## Fe-Ni-Pd compound Fe2NiPd [P4/mmm]
DFT-PBEsol results
c13: 151.4 GPa
c33: 318.3 GPa
c44: 124.1 GPa
largest local spin magnetic moment μ_spin: 2.745 Bohr magnetons
isotropic Poisson ratio (VRH): 0.296
polycrystalline longitudinal elastic wave velocity vl: 5.883 km/s

## MgTiN2 [I-42d]
MACE-MPA-0 (machine-learned potential) results
remark: without LO-TO splitting
highest phonon wavenumber at q = 0 (without LO–TO splitting): 742 cm⁻¹

## GeSiO4 [C2221], +1.5% biaxial strain in the (010) plane, other dimensions held
DFT-PBEsol results
energy difference ΔE with respect to the unstrained lattice: 0.384 meV/atom
mean in-plane stress σ∥ (positive = tensile): 0.681 GPa

## Cd7S5SeTe [R3m], at 6 GPa
hybrid DFT (HSE06) results
DOS within ~0.4 eV of EF: 0.064 states/eV per atom

## Mg-Zr-Pt-Ga compound MgZrPt4Ga2 [Amm2], +1% biaxial strain in the (001) plane
SCAN+rVV10 results
DOS within ~0.2 eV of EF: 0.332 states/eV per atom

## Zr-V-Cu-Sn compound ZrVCu2Sn4 [P4mm]
HSE12s results
DOS within ~0.2 eV of EF: 0.320 states/eV per atom

## Ga2Al4Sb3As3 [P3m1]
DFT-PBEsol results
remark: without LO-TO splitting
highest phonon wavenumber at q = 0 (without LO–TO splitting): 351 cm⁻¹

## Ta4Se3S5 [Cm], Cm order with 50% unlike pairs
HISS+SOC results
DOS within ~0.4 eV of EF: 0.362 states/eV per atom

## ZrTaSTe3 [P3m1], -1.5% biaxial strain in the (0001) plane
optB88-vdW results
DOS within ~0.2 eV of EF: 0.674 states/eV per atom
mean in-plane stress σ∥ (positive = tensile): -1.564 GPa

## Al4CN2O [I-42m]
B3LYP results
computed band-gap energy: 3.67 eV

## Mg-Pd-Al compound Mg2PdAl [P4/mmm], -3.6% uniaxial strain along [100]
mBEEF results
DOS within ~0.2 eV of EF: 0.312 states/eV per atom
mean magnitude of the group velocity on the Fermi surface: 9.670 10⁵ m/s
energy difference ΔE with respect to the unstrained lattice: 1.429 meV/atom
uniaxial tensile stress (negative in compression): -0.846 GPa

## La2SiBr2 [R-3m]
HSE06+D3 results
atomic volume: 33.8 Å^3/atom